First-principles data

PBEsol on HSE06 geometries predicts that Hf on Al's site next to O on N's site in wurtzite AlN [P63mc] (charge +1, spin 1/2, about C1 symmetry, nucleus: Al with 3 N at 1.89 to 1.90 Å and 1 O at 2.02 Å, 2.97 Å from the atom with the most spin) (remark: the isotropic part lacks core polarization) has an isotropic component of the aluminum-27 hyperfine interaction of 98.6 MHz and an axial part b of the aluminum-27 hyperfine interaction (A∥ = A_iso + 2b) of 12.8 MHz.